Calculated properties

protonolysis reaction MoO$_{2}$Cl$_{2}$(g) + HBr(g) → MoO$_{2}$BrCl(g) + HCl(g) / ωB97M-V//ωB97X-D3(BJ) / Eckart tunneling factor at the highest transition state (100 °C): 1.2 / Eckart tunneling factor at the highest transition state (200 °C): 1.1 / Eckart tunneling factor at the highest transition state (300 °C): 1.1 / Eckart tunneling factor at the highest transition state (400 °C): 1.1
gas-phase ligand-exchange reaction HfH$_{2}$(CH$_{3}$O)$_{2}$ + SiH$_{4}$ → HfH$_{3}$(CH$_{3}$O) + SiH$_{3}$OCH$_{3}$ / ωB97M-V//ωB97X-D3(BJ) / Eckart tunneling factor at the highest transition state (100 °C): 1 / Eckart tunneling factor at the highest transition state (200 °C): 1 / Eckart tunneling factor at the highest transition state (300 °C): 1 / Eckart tunneling factor at the highest transition state (400 °C): 1
gas-phase ligand-exchange reaction SiCl$_{3}$CH$_{3}$ + Al(CH$_{3}$)$_{3}$ → SiCl$_{2}$(CH$_{3}$)$_{2}$ + Al(CH$_{3}$)$_{2}$Cl / ωB97M-V//ωB97X-D3(BJ) / Eckart tunneling factor at the highest transition state (100 °C): 1 / Eckart tunneling factor at the highest transition state (200 °C): 1 / Eckart tunneling factor at the highest transition state (300 °C): 1 / Eckart tunneling factor at the highest transition state (400 °C): 1
abstraction reaction RhCl(CO)$_{2}$ + GeH$_{3}$ → Rh(CO)$_{2}$ + GeH$_{3}$Cl in the gas phase / ωB97M-V//ωB97X-D3(BJ) / Eckart tunneling factor at the highest transition state (100 °C): 1 / Eckart tunneling factor at the highest transition state (200 °C): 1 / Eckart tunneling factor at the highest transition state (300 °C): 1 / Eckart tunneling factor at the highest transition state (400 °C): 1
the gas-phase protolysis SiCl(CH3)3 + HBr → SiBrCl(CH3)2 + CH4 / ωB97M-V//ωB97X-D3(BJ) / Eckart tunneling factor at the highest transition state (100 °C): 1.1 / Eckart tunneling factor at the highest transition state (200 °C): 1 / Eckart tunneling factor at the highest transition state (300 °C): 1 / Eckart tunneling factor at the highest transition state (400 °C): 1
gas-phase reaction MoO2(acac)2 + cyclo[NHSiH2NHSiH2] → MoO2(NHSiH2NHSiH2OC(CH3)(CHC(O)(CH3)))(acac), second reactant: a molecular model of a silazane ring of two Si; surface modeled: silicon nitride; acac: acetylacetonate / ωB97M-V//ωB97X-D3(BJ) (ωB97X-V for some structures) (remark: another of the model's groups binds in the highest saddle, which may lie too low) / Eckart tunneling factor at the highest transition state (100 °C): 1 / Eckart tunneling factor at the highest transition state (200 °C): 1 / Eckart tunneling factor at the highest transition state (300 °C): 1 / Eckart tunneling factor at the highest transition state (400 °C): 1
oxidative addition reaction RhH(CO)$_{3}$ + HF → RhH$_{2}$F(CO)$_{3}$ in the gas phase / ωB97M-V//ωB97X-D3(BJ) / Eckart tunneling factor at the highest transition state (100 °C): 2.7 / Eckart tunneling factor at the highest transition state (200 °C): 1.8 / Eckart tunneling factor at the highest transition state (300 °C): 1.5 / Eckart tunneling factor at the highest transition state (400 °C): 1.3
gas-phase ligand exchange Co(acac)2 + SiH(CH3)3 → CoH(acac) + Si(CH3)3(OC(CH3)(CHC(CH3)(O))), acac: acetylacetonate / ωB97M-V//ωB97X-D3(BJ) / Eckart tunneling factor at the highest transition state (100 °C): 1 / Eckart tunneling factor at the highest transition state (200 °C): 1 / Eckart tunneling factor at the highest transition state (300 °C): 1 / Eckart tunneling factor at the highest transition state (400 °C): 1
gas-phase exchange SiH$_{2}$F$_{2}$ + SiH$_{4}$ = 2 SiH$_{3}$F / ωB97M-V//ωB97X-D3(BJ) / Eckart tunneling factor at the highest transition state (100 °C): 1 / Eckart tunneling factor at the highest transition state (200 °C): 1 / Eckart tunneling factor at the highest transition state (300 °C): 1 / Eckart tunneling factor at the highest transition state (400 °C): 1
gas-phase ligand-exchange reaction SiH$_{2}$I$_{2}$ + BCl$_{3}$ → SiHClI$_{2}$ + BHCl$_{2}$ / ωB97M-V//ωB97X-D3(BJ) / Eckart tunneling factor at the highest transition state (100 °C): 1 / Eckart tunneling factor at the highest transition state (200 °C): 1 / Eckart tunneling factor at the highest transition state (300 °C): 1 / Eckart tunneling factor at the highest transition state (400 °C): 1
protonolysis reaction MoO$_{2}$F$_{2}$(g) + H$_{2}$O$_{2}$(g) → MoO$_{2}$(OOH)F(g) + HF(g) / ωB97M-V//ωB97X-D3(BJ) / Eckart tunneling factor at the highest transition state (100 °C): 1.2 / Eckart tunneling factor at the highest transition state (200 °C): 1.2 / Eckart tunneling factor at the highest transition state (300 °C): 1.1 / Eckart tunneling factor at the highest transition state (400 °C): 1.1
protonolysis reaction Si(OCH$_{3}$)$_{3}$(OH)(g) + H$_{2}$O(g) → Si(OCH$_{3}$)$_{2}$(OH)$_{2}$(g) + CH$_{3}$OH(g) / ωB97M-V//ωB97X-D3(BJ) / Eckart tunneling factor at the highest transition state (100 °C): 1.6 / Eckart tunneling factor at the highest transition state (200 °C): 1.3 / Eckart tunneling factor at the highest transition state (300 °C): 1.2 / Eckart tunneling factor at the highest transition state (400 °C): 1.1